[PBE0] tetragonal osmium(IV) oxide (space group No. 136): spin moment of Os = 0.89 μB
[rVV10] KOs2O6 (space group Fd-3m): spin moment of Os = 0.00 μB